Calculated properties

PBEsol+DMFT gives RbVBr₆ [C2/m, No. 12] a largest lasting moment of a d shell in the paramagnet of 0.160 μB and a largest instantaneous moment of a d shell of 1.667 μB.

PBEsol gives MgTi₂Cu₃ [P4/mmm, No. 123] a transverse speed of sound in a polycrystal of 2.659 km/s and an elastic Debye temperature of 364.7 K.